Computed values

Task: estimate the rev-vdW-DF2 result for MoI4 adsorbed on Mo(110) precovered with 14.3 Zn per nm² (1.12 nm² cell).
Answer: d<sub>min</sub>(Mo–Zn), adsorbate Mo to surface Zn 2.62 Å, d<sub>min</sub>(I–Zn), adsorbate I to surface Zn 2.84 Å and longest intra-adsorbate Mo-I bond length 2.85 Å